Calculated properties

[HSE06 on r2SCAN geometries] amorphous InGaZnO4 (cooled at 3 K/ps), In atom (bonded to 5 O; 2.19 Å from the defect) at an O vacancy (charge +2; the missing O was bonded to 2 In and 2 Zn; nearest metals Zn at 2.1 Å, In at 2.2 Å, In at 2.3 Å, Zn at 2.5 Å and Ga at 2.7 Å) (remark: such values missed their lab check, which had only other elements; a learned potential made the glass; includes a lasting rearrangement of the glass; the sign means little, as η is near 1): quadrupole coupling C_Q of ¹¹⁵In = -211 MHz
[HSE06+D3(BJ)] O vacancy with added N near the interface of amorphous Al2O3 on monolayer WSe2, z = 1.7 Å into amorphous Al2O3, with z = 0 at interface 1 (remark: one site in one model): net spin moment (charge state -1) = 0.00 μB, length of the N atom's shortest bond, to Al (charge state -1) = 1.750 Å, intrinsic atomic orbital (IAO) charge of the N atom (charge state -1) = -1.16 e
[r2SCAN with HSE06 band edges + a polaron self-interaction correction] rhombohedral YOF, Br_F defect (remark: a charge may not be stable; the host's gap may be too narrow): transition level above valence band (+1/0) = 1.32 eV, transition level below conduction band (+1/0) = 5.32 eV
[B3LYP-D4/C-PCM] first intermediate in the aqueous cleavage of the Si-O bond of Si(NH2)(OH)2-OSiH3 (a cluster model of silicon oxynitride) by HF with HCl, 3 further explicit waters, etchant at 1 mol/L, its parts already together, associative path; at this point: adduct: Si-O distance (bond to the leaving group) = 1.654 Å, Si-F distance (new bond) = 1.709 Å, angle between the new bond and the bond to the leaving group = 93 degrees
[DD-RSH-CAM] α-As2Se3, Te_Se defect, site 4e (2 × As, mean bond length 2.45 Å) (remark: this charge state isn't settled): distance from the Te atom to its nearest neighbour, As (charge -2) = 2.63 Å, displacement of the Te atom from the lattice site (charge -2) = 0.32 Å
[HSE06 on r2SCAN geometries] amorphous gallium zinc oxide with an atomic Ga:Zn ratio of 5:1, O atom (bonded to 2 Ga and 2 Zn; 3.95 Å from the defect) at interstitial H (charge -1; as a hydroxyl; nearest metals Ga at 2.3 Å, Zn at 2.4 Å, Ga at 2.6 Å, Ga at 3.1 Å and Zn at 3.2 Å) (remark: such values missed their lab check; a learned potential made the glass; metals trap two of the electrons): quadrupole coupling C_Q of ¹⁷O = -3.55 MHz
[DLPNO-CCSD(T)/CBS//B3LYP-D4 plus ωB97M-V/SMD solvation] aqueous cleavage of the Si-H bond of SiH(CH3)2-H (a cluster model of hydrogen-rich SiC or SiCO) by F⁻, extra explicit waters: 3, etchant: 1 M, mechanism: associative (remark: this method missed its lab check): Gibbs energy barrier at 25 °C (largest rise from the reactants or any minimum reached first) = 111.5 kJ/mol, log10 of the Eyring rate per bond in s⁻¹ (25 °C, 1 mol/L of etchant) = -6.7
[DFT-PBEsol] Si(100)-(2×1), with one NH2 and one H on each dimer, and every NH2 on the same side of the row, band of the umbrella of CH3 bonded to N (3 modes per cell) at the reacting site after the step N-H* + Hf(NEtMe)4 → N-Hf(NEtMe)3* + HNEtMe, 1.2 nm² cell (remark: not checked against measurements; the product may have lower forms): infrared intensity (per cell, field normal to the surface) = 1.9 km/mol
[DFT-r2SCAN] amorphous indium gallium zinc oxide with an atomic ratio of In:Ga:Zn = 1:1:4, O atom (bonded to 1 In and 3 Zn; 2.75 Å from the defect) at an O vacancy (charge +2; the missing O was bonded to 1 Ga and 2 Zn; nearest metals Zn at 2.1 Å, Zn at 2.3 Å, Ga at 2.9 Å, Zn at 3.1 Å and Zn at 3.2 Å) (remark: not checked against measurements; a learned potential made the glass; without the cell's charged background, about 0.2 eV higher per unit of positive charge; with the core hole its sign may differ): initial-state O 1s binding-energy shift (relative to its element's mean in the defect-free film) = 0.61 eV, initial-state O 1s binding-energy shift (relative to the same atom without the defect) = 0.33 eV
[DFT-HSE06] α-quartz SiO2, nearest-neighbor Al_Si–C_O pair, charge-state-specific ground-state geometry (remark: depends on the cell's size; not checked against measurements): change in formation energy at a hydrostatic volume change of -1.5% (charge +1, Fermi level at the valence band top) = -6 meV, change in formation energy at a hydrostatic volume change of +1.5% (charge +1, Fermi level at the valence band top) = 19 meV, change in formation energy at -2% biaxial strain in the (001) plane (charge +1, Fermi level at the valence band top) = 108 meV, change in formation energy at +2% biaxial strain in the (001) plane (charge +1, Fermi level at the valence band top) = -60 meV, change in formation energy at -1% strain under uniaxial stress along [100] in the most favourable orientation (charge +1, Fermi level at the valence band top) = -68 meV, change in formation energy at +1% strain under uniaxial stress along [100] in the most favourable orientation (charge +1, Fermi level at the valence band top) = -96 meV
[DFT-PBEsol] layered hexagonal (held flat) AlN with P on 2.08% of the anion sites, stress-free, Al48PN47 cell (remark: not checked against measurements): energy relative to the wurtzite phase = 209.3 meV per formula unit
[harmonic transition-state theory on optB88-vdW//rev-vdW-DF2] the reaction N2H4* → 2 NH2* on Ru(10-15) precovered with 1.8 acac per nm², 1.69 nm² cell, acac: acetylacetonate (remark: the same calculation in rev-vdW-DF2 missed its lab check on clean surfaces' barriers): log10 of the forward rate constant in s⁻¹ (200 °C) = 10.2, log10 of the forward rate constant in s⁻¹ (300 °C) = 10.7, log10 of the forward rate constant in s⁻¹ (400 °C) = 11.2, log10 of the backward rate constant in s⁻¹ (300 °C, per site at unit coverages) = -7.9
[r2SCAN ΔSCF on r2SCAN+rVV10 geometries] hydroxylated (0001) surface of wurtzite ZnO with 5.6 bridging OH groups per nm², C atom (in CHO; bonded to H and O, and to O of the surface) of reacted HCOOH (split into OH (on Zn) and CHO (on O and Zn)), surface coverage 0.92 nm⁻² (remark: the slab has an unscreened polarization field; the slab's own field lowers the top's lines by roughly 0.2 eV against the substrate's; other products may be lower; less sure, as electrons probably drifted into a level that the hole pulls down): core-level C 1s binding energy (from the vacuum level of the adsorbate-free surface, calibrated to one measured line) = 291.84 eV
[DFT-HSE06] rhombohedral Bi2Se3 [R-3m], Ni on Bi's site (remark: a further charge may be stable; this method missed its lab check): highest stable charge = 0.00 e, lowest stable charge = -1 e
[HSE06 on r2SCAN geometries] InAlP2 (P-4m2) with Cd on 12.5% of the Al sites (1.4×10²¹ cm⁻³), ordered alloy, periodic array of neutral dopants, at the undoped r2SCAN lattice, no spin-orbit coupling (remark: not checked against measurements; the band is ill-defined at some k-points): Fermi level below the valence band edge = 0.214 eV, Fermi level below the conduction band edge = 2.466 eV
[DFT-HSE06] cubic Y2O3 [Ia-3, #206], nearest-neighbor N_O–Va_O pair, charge +2, spin 1/2, about C1 symmetry, nucleus: Y with 4 O at 2.16 to 2.24 Å and 1 N at 2.21 Å, 2.21 Å from the atom with the most spin (remark: the isotropic part lacks core polarization): isotropic ⁸⁹Y hyperfine coupling a = -27.4 MHz, axial ⁸⁹Y hyperfine coupling b (A∥ = a + 2b) = -7.63 MHz
[DFT-r2SCAN] GaN, nearest-neighbor Al_Ga–N_i pair, C3v-symmetric defect, net charge +3: bond length N-N (at the defect, 72-site cell, one k-point) = 1.123 Å, mean distance from Al to 4 N neighbours (for the defect's Al, 72-site cell, one k-point) = 1.869 Å, net spin moment = 0 μB
[HSE06 on r2SCAN geometries] InAs (F-43m) with Y on 3.12% of the In sites (5.6×10²⁰ cm⁻³), periodic array of neutral dopants, at the undoped r2SCAN+rVV10 lattice, no spin-orbit coupling (remark: not checked against measurements): number of free carriers per dopant in the host's bands = 0.00, calculated band gap of the undoped host = 0.381 eV, calculated gap between the doped cell's filled and empty bands (at the sampled k-points) = 0.534 eV
[binary-encounter-Bethe (BEB) theory on G0W0 levels//ωB97X-D3(BJ)] gaseous LaCl2(OiPr), name: dichloro(isopropoxo)lanthanum (remark: not checked against measurements): peak total electron-impact ionization cross section = 23.2 Å², electron energy at the peak of the ionization cross section = 71 eV
[binary-encounter-Bethe (BEB) theory on G0W0 levels//ωB97X-D3(BJ)] gaseous Al(NH2)2, name: diamidoaluminium (remark: this method missed its lab check): peak total electron-impact ionization cross section = 9.13 Å²
[DD-PBE0 on HSE06 geometries] monoclinic ZrO2, nearest-neighbor Si_Zr–O_i pair, spin-1/2 center with charge +1 and roughly C1 symmetry: net spin on all the O atoms = 1.01 electrons, net spin on all the Si atoms = -0.01 electrons, net spin on all the Zr atoms = 0.00 electrons
[r2SCAN ΔSCF on r2SCAN+rVV10 geometries] bare Cu(111), surface Cu atom (bonded to H and 9 Cu, and to Al of the adsorbate; 0.1 Å above the adsorbate-free surface's top heavy atom; one of 2 alike) beside intact adsorbed AlH3(NEtMe2), coverage 1.14 per nm² (remark: its lab check passed, but had no case like this; at best metastable, as a reacted form is lower): core-level Cu 2p3/2 binding energy (from the Fermi level, calibrated to one measured line) = 933.25 eV, core-level Cu 2p3/2 binding-energy shift (relative to the substrate's own line) = 0.45 eV, initial-state part of the Cu 2p3/2 shift (relative to the substrate's own line) = 0.63 eV, final-state (screening) part of the Cu 2p3/2 shift (relative to the substrate's own line) = -0.18 eV
[r2SCAN-D4/SMD//B3LYP-D4] Ga(OH)2(H2O)-AsH2 + Br2 reaction in water (Ga–As bond oxidation, cluster model of GaAs), 3 addl. explicit H2O, 1 M etchant, alt. path (not lowest found), stepwise oxidation (remark: this method missed its lab check; rough, as a constrained structure stands in for a saddle; the metal has fewer neighbors than in many solids, so may react far more easily than its film; the metal may hold too few waters; ωB97M-V's barriers on metals are below measured ones): Gibbs energy barrier at 25 °C (largest rise from the reactants or any minimum reached first) = 14.2 kJ/mol
[LDA on r2SCAN+rVV10 geometries] a free-standing (001) film of 6 cation layers cut from polar orthorhombic (Pca21) ZrO2, polar axis c, 1×2 cell, with 2 × (OH⁻ added on the positive face and H⁺ added on the negative face), doped with 2 Dy for Zr and 1 O vacancy per 53 Å² cell, dopants in the outermost cation layer at the polarization's positive face (remark: not checked against measurements; includes a lasting rearrangement of the host): solution energy (taking up bixbyite Dy2O3 and giving off monoclinic ZrO2) = -0.223 eV per Dy